DFT results

[HSE06 hybrid DFT] ordered Mg₀.₁₂₅Zn₀.₈₇₅Se (space group F-43m), Ge substituting for Mg (Ge(Mg)), an ordered alloy: shortest Ge–Se separation, defect charge +2 = 2.39 Å, Ge dopant offset from the lattice site at q = +2 = 0.00 Å, shortest Ge–Se separation, defect charge 0 = 2.62 Å, Ge dopant offset from the lattice site at q = 0 = 0.21 Å